Computed values

Crystal	Case	Method	Remark	Core-level C 1s binding energy (from the vacuum level of the adsorbate-free surface, calibrated to one measured line) [eV]
hydroxylated monoclinic HfO2(001), with 7.6 bridging OH per nm²	C atom (in C11H24N3Zr; bonded to H, 2 C and Zr) of reacted ZrCp(NMe2)3 (turned into C11H24N3Zr (with H from the slab, on Hf and O)), coverage 0.95 per nm²	HSE06 ΔSCF on r²SCAN+rVV10 geometries	its lab check passed, but had no case like this; other products may be lower	288.61